Calculated properties

We ran harmonic transition-state theory on RPBE//rev-vdW-DF2 on the reaction MoCp(CO)(NO)* → MoCp(CO)* + NO* on Mo(321) (remark: the barrier may be far too high, as the path may not begin at the reactant's lowest pose) and found that its log10(k_f/s⁻¹) at 200 °C is 8.1, its log10(k_f/s⁻¹) at 300 °C is 9.0, its log10(k_f/s⁻¹) at 400 °C is 9.6 and its base-10 logarithm of the per-site reverse rate constant in s⁻¹ at 300 °C and unit coverages is 3.5.

We ran harmonic transition-state theory on RPBE//rev-vdW-DF2 on the reaction CH2OH* → CHOH* + H* on Ru(10-15) and found that its log10(k_f/s⁻¹) at 200 °C is 10.6, its log10(k_f/s⁻¹) at 300 °C is 11.1, its log10(k_f/s⁻¹) at 400 °C is 11.5 and its base-10 logarithm of the per-site reverse rate constant in s⁻¹ at 300 °C and unit coverages is 8.0.